Computed values

compound; space group; system; functional; remark; result
RbPbAs; P63mc, no. 186; neutral missing As atom, periodic cell with 24 atoms; DFT-HSE06; -; calculated energy of the lowest unoccupied state relative to the highest occupied state 0.000 eV
In7GaSe6S2; P3m1; -; DD-r2SCANH; -; "calculated largest eigenvalue gap in the neighborhood of the Fermi level 1.556 eV; calculated energy of the lowest unoccupied state relative to the highest occupied state 1.556 eV"
lutetium oxyselenide (Lu2O2Se); P63/mmc, no. 194; (11-20) slab, 3.7 Å slab; DFT-HSE06; -; calculated lowest direct bandgap 3.646 eV
Sc2MnGe2; P4/mbm, no. 127; -; HISS; not the ground state; net spin moment 0.87 μ_B/atom
Sc2V3O8; C2/m, no. 12; N replacing O (next to 1 Sc and 2 V), 1 of 16 replaced; DFT-r2SCAN; -; "lattice parameter a 10.65 Å; b-axis length 5.801 Å; unit-cell edge length c 4.857 Å; average distance from the impurity site to the 3 nearest atoms 1.930 Å; per-atom volume change ΔV/V_0 -0.213 %"
ZrSbSe; C2/m, no. 12; Mo replacing Sb, 1 of 10 replaced; DFT-HSE06; -; substitution energy 3.31 eV
Y3RuIn3Ge2; P-62m; (10-10) surface, 18.8 Å film; DFT (LDA); -; density of states within about 0.2 eV of the Fermi energy 0.540 states/eV per atom
MAX-phase Ta2GaC; -; Si replacing C, 1 of 8 replaced; DFT-r2SCAN; -; "lattice parameter a 3.159 Å; unit-cell edge length c 13.52 Å; average distance from the impurity site to the 6 nearest atoms 2.346 Å; per-atom volume change ΔV/V_0 3.099 %"
B2 AgCd (110); -; 7.0 Å slab; DFT-PBEsol; doubtful; density of states within about 0.2 eV of the Fermi energy 0.370 states/eV per atom
Zr2PtAu3; P4mm, no. 99; Mo replacing Zr (next to 6 Au and 4 Pt), 1 of 8 replaced; DFT-PBEsol; -; substitution energy 3.20 eV
Ti2NbIn; Fm-3m, no. 225; Zr replacing Ti, 1 of 16 replaced; DFT-PBEsol; -; density of states within about 0.4 eV of the Fermi energy 0.975 states/eV per atom
Rb2PdH4 (100); P42/mnm, no. 136; 8.7 Å slab; AM05; -; calculated energy band gap 3.20 eV
Mg3Hf3Zr (0001); P63/m, no. 176; 12.3 Å slab; DFT-HSE06; -; work function Φ 4.06 eV
TaWB; P4/mbm; -; HSE12s+SOC; -; calculated energy band gap 0.00 eV
3R-copper aluminum oxide; -; Co replacing Al, 1 of 16 replaced; DFT-HSE06; -; "calculated largest eigenvalue gap in the neighborhood of the Fermi level 3.026 eV; calculated energy of the lowest unoccupied state relative to the highest occupied state 3.026 eV"
LiYbPb (11-20); P-6m2, no. 187; 7.3 Å slab; DFT-PBEsol; -; density of states within about 0.2 eV of the Fermi energy 3.599 states/eV per atom
Hf3Si2; P4/mbm; (100) surface, 14.0 Å film; DFT-r2SCAN; -; work function Φ 3.86 eV
RaThN2; P63/mmc, no. 194; neutral Ar in an interstitial position, 32 atoms per supercell, pure elements as reference; DFT-PBEsol; -; energy of formation 5.58 eV
Ti2Sn3S4Se6; P1; -; rVV10; -; "calculated largest eigenvalue gap in the neighborhood of the Fermi level 0.232 eV; calculated energy of the lowest unoccupied state relative to the highest occupied state 0.232 eV"
Ti4CrGe3; I4/mcm; -; DFT-PBEsol; -; min. optical phonon freq. at Γ (imag. as negative) 90.06 1/cm
Pt3Al; P4/mbm; Na substituting for Pt (site 3 of 3), 8.33% Na; r2SCAN+rVV10; -; density of states within about 0.4 eV of the Fermi energy 0.433 states/eV per atom
G-phase Ti6Ni7Al16; -; Ge replacing Al (12-fold site), 1 of 16 replaced; DFT-r2SCAN; -; "lattice parameter a 11.72 Å; average distance from the impurity site to the 12 nearest atoms 2.681 Å; per-atom volume change ΔV/V_0 -0.245 %"
BaSr2RuO5; Imm2; -; DFT-PBEsol; -; "calculated density 6.078 g/cm^3; mean nearest-neighbor separation 2.197 Å; lattice parameter a 3.730 Å; b-axis length 5.963 Å; unit-cell edge length c 12.13 Å; mean Ba–neighbor distance (7 nearest neighbors) 2.625 Å"
HfMoO5; Pm, no. 6; -; PET-MAD-S 1.6 (machine-learned potential); -; maximum zone-centre phonon frequency ω_max of the modelled cell 1017 1/cm